[HSE] As₄Sb₄TeSe₅ (space group P2/m) (remark: doubtful: it includes the strain energy of another functional's geometry): ΔH_mix relative to As₂Sb₂Te₃ (R3̄m) and As₂Sb₂Se₃ (R3̄m) = 16.25 meV per atom